Calculated properties

crystal, functional, remark, result
dissociation of adsorbed CH3C(CH3)C(CH3)CH3 into adsorbed CH3C(CH2)C(CH3)CH3 and H on Ru(10-11), harmonic transition-state theory on RPBE//rev-vdW-DF2, "the reactant is unbound in this method, so this means little", log10 of the forward rate coefficient in s⁻¹ at 200 °C 8.2; log10 of the forward rate coefficient in s⁻¹ at 300 °C 8.9; log10 of the forward rate coefficient in s⁻¹ at 400 °C 9.4
the reaction SiH2I2* → SiH2I* + I* on Mo(111), harmonic transition-state theory on optB88-vdW//rev-vdW-DF2, "the same calculation in rev-vdW-DF2 missed its lab check on barriers; it probably has a faster way to split; no saddle, as the path falls straight to the products; a reactant or product has no intact minimum; further bonds break past the saddle", log10 of the forward rate coefficient in s⁻¹ at 200 °C 10.0; log10 of the forward rate coefficient in s⁻¹ at 300 °C 10.5; log10 of the forward rate coefficient in s⁻¹ at 400 °C 10.8; log10 of the reactive sticking probability at 300 °C 0.0